First-principles data

At the revPBE level, CaO$_{6}$Ta$_{2}$ in P4$_{2}$/mnm (+2.4% biaxial strain parallel to (100)) shows a calculated band-gap energy of 2.47 eV. In experiments on unstrained CaO6Ta2 (phase not stated), the band gap is 4.0 eV.